First-principles data

Crystal; Case; Functional; Remark; Result
the aqueous cleavage of the Ge-O bond of Ge(SiH3)3-OH (a cluster model of SiGe) by HF with H3O⁺; 3 further explicit waters, etchant at 1 mol/L, its parts already together, associative path; ωB97M-V/SMD//B3LYP-D4; "this method missed its lab check; no saddle was found, so a constrained structure stands in for it"; relative Gibbs energy of TS1 (Ge-F bond forming and H transfer, 25 °C, separated reactants taken as zero) 27.6 kJ mol⁻¹
oxidation of the germanium model compound GeH(OH)2–GeH3 at its Ge–Ge bond by the ClO⁻ anion in water; 1 M etchant, +3 explicit H2O, multi-step oxidation; PBE0-D3(BJ)/SMD//B3LYP-D4; "this method missed its lab check; no saddle was found, so a constrained structure stands in for it; in ωB97M-V/SMD it lies below a neighboring minimum, so is no barrier from that side"; Gibbs free energy change at 25 °C from the separated reactants to transition state 1 (Ge-O bond-forming step) 35.6 kJ mol⁻¹
the aqueous cleavage of the B-O bond of B(OH)F-OSi(OH)3 (a cluster model of borosilicate glass) by F⁻ with NH4⁺; 3 further explicit waters, etchant at 1 mol/L, its parts already together, associative path; ωB97M-V/C-PCM//B3LYP-D4; "this method missed its lab check; in ωB97M-V/SMD it lies below a neighboring minimum, so is no barrier from that side"; "Gibbs free energy change at 25 °C from the separated reactants to transition state 1 (B-F bond-forming step) 12.0 kJ mol⁻¹; relative Gibbs energy of TS2 (hydrogen transfer, 25 °C, separated reactants as zero) 33.1 kJ mol⁻¹"
the aqueous cleavage of the Si-Ge bond of SiH2(GeH3)-GeH3 (a cluster model of SiGe) by HF with H3O⁺; 3 further explicit waters, etchant at 1 mol/L, its parts already together, associative path; PBE0-D3(BJ)/SMD//B3LYP-D4; "this method missed its lab check; no saddle was found, so a constrained structure stands in for it"; relative Gibbs energy of TS1 (Si-F bond forming and H transfer, 25 °C, separated reactants taken as zero) 112.5 kJ mol⁻¹
H2SO4 attack on an In(OH)2(H2O)-PH2 cluster representing InP with In–P bond rupture in aqueous medium; 3 extra explicit H2O, [preassociated etchant] = 1 M, via initial coordination of the entering group to the metal; ωB97M-V/SMD//B3LYP-D4; "this method missed its lab check; includes the metal's uptake of water; the metal may hold too few waters"; "free energy of TS1 (H transfer) relative to isolated reactants at 25 °C -14.5 kJ mol⁻¹; first-intermediate Gibbs energy relative to separated reactants, bond unbroken and no new group apart from water on the metal at 25 °C -57.9 kJ mol⁻¹; Gibbs free energy change ΔG on going from the separated reactants to the second TS (In–O bond formation) at 25 °C -23.1 kJ mol⁻¹; Gibbs energy ΔG of the In–P bond-breaking transition state TS3 at 25 °C referenced to infinitely separated reactants -47.8 kJ mol⁻¹"
splitting of the germanium model compound Ge(GeH3)3-GeH3 at the Ge-Ge bond by the NH2O⁻ anion in water; 3 more waters included explicitly, 1 mol dm⁻³ etchant, proceeds directly with no adduct; LC-ωPBE-D3(BJ)/SMD//B3LYP-D4; "this method missed its lab check; no saddle was found, so a constrained structure stands in for it"; Gibbs free energy change from the isolated reactants to the first transition state, where the germanium–oxygen bond forms and the germanium–germanium bond breaks, at 25 °C 111.3 kJ mol⁻¹
the aqueous cleavage of the Si-O bond of SiF3-OSi(OH)3 (a cluster model of SiO2) by water; 4 further explicit waters, in pure water, associative path; LC-ωPBE-D3(BJ)/SMD//B3LYP-D4; "this method missed its lab check; the vibrations don't confirm a saddle"; Gibbs free energy change at 25 °C from the separated reactants to transition state 1 (Si-O bond-forming step) 27.9 kJ mol⁻¹
HBr attack on a Ga(OH)2(H2O)-PH2 cluster representing GaP with Ga–P bond rupture in aqueous medium; 3 extra explicit H2O, [preassociated etchant] = 1 M, via initial coordination of the entering group to the metal; DLPNO-CCSD(T)/CBS//B3LYP-D4 plus ωB97M-V/SMD solvation; "this method missed its lab check; the vibrations don't confirm a saddle; includes the metal's uptake of water; the metal may hold too few waters"; Gibbs free energy change at 25 °C from the separated reactants to transition state 1 (Ga-Br bond-forming step) -13.0 kJ mol⁻¹